Calculated properties

At the r2SCAN+rVV10 + spin-orbit coupling level, C on S's site beside C on S's site in the same plane in free-standing monolayer 2H-MoS2 (remark: such values missed their lab check) shows a (+/0) defect level above the top of the valence band of -0.30 eV, a (+/0) defect level below the bottom of the conduction band of 2.03 eV, an ε(+1/0) vs. vacuum of -6.43 eV, a (0/-) defect level above the top of the valence band of 1.19 eV, a (0/-) defect level below the bottom of the conduction band of 0.54 eV and an ε(0/-1) vs. vacuum of -4.94 eV.